Computed values

Q: What does r2SCAN give for Ru2SiP (Pmc21)?
A: The net magnetic moment μ is 0.0 μB per atom.

Task: estimate the PBE result for lithium manganese(III) oxide (R-3m).
Answer: ρ 4.64 g/cc, decomposition energy (negative if stable) 65 meV/atom, cohesive energy per atom 4.74 eV per atom and N(EF) 0.30 per eV per atom
Experimentally, LiMnO2 (orthorhombic, Pmmn) has a density of 4.2 g/cm³.

Q: What does PBEsol+DMFT at 600 K, paramagnetic give for NiDy2KO5 (Pnma) (double counting: following, kelvin: 600) (remark: 4f levels left out; 4f moments left out)?
A: The PM-phase electronic gap within DMFT is 0.5 eV, the largest long-lived local moment along one axis in paramagnetic DMFT is 1.0 Bohr magnetons and the largest DMFT instantaneous local moment m_inst along the spin quantisation axis is 1.34 Bohr magnetons.

Task: estimate the r2SCAN+U result for CrFe4CuO8 (C2/m).
Answer: ρ 5.27 g/cc, decomposition energy (negative if stable) 64 meV/atom and N(EF) 0.14 per eV per atom

Task: estimate the HSE06 result for La6PdI10 (P-1).
Answer: computed minimum direct band gap 0.31 eV

Q: What does r2SCAN+rVV10 give for cesium arsenide (Im-3)?
A: The formation energy is -0.2 eV per atom.

Q: What does r2SCAN give for SiTeS (I212121)?
A: The ρ is 3.62 g/cc, the decomposition energy (negative if stable) is 50 meV/atom and the cohesive energy per atom is 3.68 eV per atom.

Task: estimate the r2SCAN result for TaAg2NaTe4 (P-42m).
Answer: computed minimum direct band gap 1.43 eV